Computed values

| formula | symmetry | case | theory | remark | result |
|---|---|---|---|---|---|
| Si(100)-(2×1) with H-Si-Si-H surface dimers (one H per dimer atom) | - | reaction Si-H* + MoO2Cl2 → Si-Cl* + MoHO2Cl at a full inhibitor layer of butylphosphonic acid (bound by BuPO3H2 + H* → PC4H10O3* + H2; 5.1 per nm²), 1.18 nm² periodic slab, gas held at 10 Pa | transition-state theory on optB88-vdW//r²SCAN+rVV10 | not checked against measurements; a higher saddle may lie on the way; from a constrained structure, not a true saddle; the true top may be higher; with estimated vibrations | log10 of the net rate per site in s⁻¹, ignoring competing reactions (250 °C) -24.0; log10 of the net rate per site in s⁻¹, ignoring competing reactions (400 °C) -18.7; log10 of the net rate per site in s⁻¹, ignoring competing reactions (550 °C) -15.3 |
| InGaZnO$_4$ in the amorphous state | - | O atom (bonded to 1 Ga and 2 Zn at 1.82 to 1.97 Å), melt-quench model no. 2, without defects | r²SCAN with semicore states | such values missed their lab check; a learned potential made the glass | quadrupole coupling C_Q of ¹⁷O 4.02 MHz |
| gas-phase dissociative ionization e⁻ + GaF3(NHMe2) → GaF2(NHMe2)⁺ + F + 2 e⁻ | - | - | B2GP-PLYP-D3(BJ)//ωB97X-D3(BJ) | not checked against measurements | thermochemical threshold energy at 0 K 12.47 eV |
| wurtzite-type AlN with calcium substituted on 25% and titanium on 25% of the cation sites | - | single-domain, fully relaxed Al$_{24}$Ca$_{12}$Ti$_{12}$N$_{48}$ supercell, one special quasi-random structure | DFT-HSE06 | not checked against measurements | piezoelectric constant e33 1.73 C/m²; piezoelectric constant e31 -0.51 C/m²; piezoelectric constant e15 -0.26 C/m²; piezoelectric constant e31,f of a clamped film -1.51 C/m² |
| OH-terminated amorphous Ta$_2$O$_5$ (4.7 OH nm⁻²) | - | reaction O-H* + HfCp(NMe2)3 → O-Hf(C5H5)(NMe2)2* + HNMe2 (first ligand exchange), cell area 1.27 nm² | RPBE//r²SCAN+rVV10 | r2SCAN+rVV10 missed its lab check on barriers; no saddle was found; one patch of a glass that a learned potential made; the barrier from the intact adsorbed state is unknown | overall barrier (largest rise from any state to a later one, desorption included) 0.00 eV |
| surface-bound CH$_3$O on the (10$\bar{1}$1) facet of ruthenium | - | supercell area of 0.93 nm² | RPBE//rev-vdW-DF2 | lies above a mixture of thinner and denser layers in rev-vdW-DF2 | mean formation energy per adsorbate (11.9 per nm², against CH4(g), H2O(g) and H2(g)) 2.31 eV |
| alpha-Al$_2$O$_3$ | #167 | fluorine–vacancy complex (F$_{O}$–V$_{O}$), charge 0, spin 1/2, about C1 symmetry, nucleus: O with 4 Al at 1.84 to 1.98 Å, 3.79 Å from the atom with the most spin | r²SCAN on HSE06 geometries | in a test radical the isotropic part was over 25% off the all-electron value | isotropic ¹⁷O hyperfine coupling a -32.1 MHz; axial ¹⁷O hyperfine coupling b (A∥ = a + 2b) -2.67 MHz |
| Pt | #225 | under (001)[100] shear, all other stress components relaxed | RPBE | sensitive to the electronic smearing | true shear stress (at 10.5% shear strain) 0.14 GPa |